According to HSE06 on r²SCAN geometries, R3m-phase InGaZnO4 doped on the In site at Ti/(Ti + In) = 25 at.% (3.1×10²¹ Ti atoms/cm³) (crystalline, separate Ga and Zn layers, periodic dopants (q = 0), undoped r2SCAN cell, w/o SOC) (remark: this method missed its lab check; other states lie between the host-like edges) has a calculated change in the band gap on doping (between the host-like band edges) of 0.289 eV.

According to LAK on r²SCAN geometries, Ge-substituted R3m InGaZnO4 (Ga-site fraction 6.25%, dopant density 7.7×10²⁰ cm⁻³) (crystalline, separate Ga and Zn layers, periodic dopants (q = 0), undoped r2SCAN cell, w/o SOC) (remark: the same calculation in HSE06 missed its lab check) has a calculated change in the band gap on doping (between the host-like band edges) of -0.046 eV.